Ge3N8Si3 in Cc | SCAN | calculated widest gap in the density of states around E_F: 3.708 eV | calculated HOMO-LUMO energy gap ΔE_HL: 3.708 eV
matlockite-type BaFI (100), 9.2 Å slab | PBE | E_vac − E_CBM: 0.89 eV
F7HMg2Zn2 in Cm | RPBE (remark: doubtful: it includes the strain energy of another functional's geometry) | excess enthalpy over a mechanical mixture of P-421m MgZnF4 and P-421m MgZnH4: -21.21 meV/atom
Sn5S4Se6 in P-3m1 | PET-OMat-S+D3(BJ) (machine-learned potential) | VRH shear modulus G: 17.02 GPa | Hill Young's modulus E_H: 43.08 GPa | elastic constant C11: 106.2 GPa | elastic constant C12: 33.69 GPa | elastic constant C13: 16.72 GPa | elastic constant C33: 20.62 GPa
V2Cl in C222, (001) surface, 5.7 Å film | PBE | workfunction: 4.61 eV
CGe6Si8Sn in Cm | PBEsol | mean Sn–neighbor distance (4 nearest neighbors): 2.543 angstrom | mean C–neighbor distance (4 nearest neighbors): 2.080 angstrom
tetragonal tungstia (100) in P4/ncc, 13.1 Å slab | vdW-DF-cx | E_vac − E_CBM: 7.28 eV; vs observed: WO3 (P21/c): electron affinity = 6.4 eV
CHf2O (10-10) in R-3m, 3.8 Å slab | MACE-MPA-0 (machine-learned potential) | surface formation energy: 2.12 J m⁻²